When an orthorhombic Nb3B4(001) contact on orthorhombic SiS2(110) is calculated with r²SCAN+rVV10 with HSE06 band edges (remark: this method failed a lab check: a barrier's change between two metals on one substrate), the Schottky barrier height for electrons is 2.05 eV and the Schottky barrier height for holes is 1.83 eV.